Simulation summary

| Compound | Symmetry | Method | Remark | Bulk over shear modulus | Longitudinal sound speed [km/s] | Transverse sound speed [km/s] | Mean sound speed [km/s] | Debye temperature [K] | Minimum lattice thermal conductivity [W/(m K)] | measured |
|---|---|---|---|---|---|---|---|---|---|---|
| Co3Cr4(PO4)6 | P-1, No. 2 | r2SCAN+U | - | 1.99 | 7.82 | 4.29 | 4.78 | 644 | 1.9 | - |
| RaSnO3 | Pm-3m, No. 221 | r2SCAN | - | 1.53 | 5.65 | 3.34 | 3.70 | 451 | 1.1 | - |
| A-site-ordered BaYMn2O6 | C2/m, No. 12 | r2SCAN+U | metallic, and in good metals electrons carry most of the heat | 2.09 | 6.64 | 3.59 | 4.01 | 527 | 1.5 | - |
| Lu2Au | Pnma, No. 62 | r2SCAN | metallic, and in good metals electrons carry most of the heat | 2.39 | 3.16 | 1.64 | 1.83 | 189 | 0.43 | - |
| Ba2MgAl3Ge4 | P-4m2, No. 115 | r2SCAN | metallic, and in good metals electrons carry most of the heat | 1.94 | 4.43 | 2.45 | 2.73 | 284 | 0.63 | - |
| α-dysprosium sesquisulfide | - | r2SCAN | - | 1.86 | 4.77 | 2.67 | 2.97 | 319 | 0.73 | Debye temperature = 370 K (α) |
| MoFe4Pt | F-43m, No. 216 | r2SCAN | metallic, and in good metals electrons carry most of the heat | 1.93 | 5.42 | 3.00 | 3.34 | 425 | 1.2 | - |
| ScMgGa4 | Immm, No. 71 | r2SCAN | metallic, and in good metals electrons carry most of the heat | 1.61 | 4.98 | 2.90 | 3.22 | 368 | 0.88 | - |
| Na2PtH6 | Fm-3m, No. 225 | r2SCAN | - | 1.44 | 3.41 | 2.05 | 2.27 | 307 | 0.86 | - |
| C3H5CuIN3S | P21/c | r2SCAN+rVV10 | - | 2.88 | 2.83 | 1.38 | 1.55 | 195 | 0.56 | - |
| NdCo2Ge2 | I4/mmm | r2SCAN | metallic, and in good metals electrons carry most of the heat | 1.58 | 5.08 | 2.97 | 3.30 | 384 | 0.94 | - |
| CuPdAsSe2 | Cmc2_1, No. 36 | r2SCAN | metallic, and in good metals electrons carry most of the heat | 3.07 | 4.41 | 2.10 | 2.36 | 261 | 0.66 | - |